dissociation of adsorbed HCOOH into adsorbed HCOO and H on Ru(10-15) with 1.8 preadsorbed ethylbenzene molecules per nm², 1.69 nm² cell, PhEt: ethylbenzene | rev-vdW-DF2 (remark: this method missed its lab check on clean surfaces' barriers) | reverse activation barrier from the separately adsorbed products 2.10 eV